Simulation summary

gas-phase formation of Ga(C₂H₅)₂(CH₃) and Al(C₂H₅)(CH₃)₂ from Ga(C₂H₅)₃ and Al(CH₃)₃ via ligand exchange by ωB97M-V//ωB97X-D3(BJ) (remark: not checked against measurements; no saddle was found, and the real rate may be far lower) -> upper bound on log₁₀(k∞/k_coll) at 100 °C -0.1, upper bound on log₁₀(k∞/k_coll) at 200 °C -0.1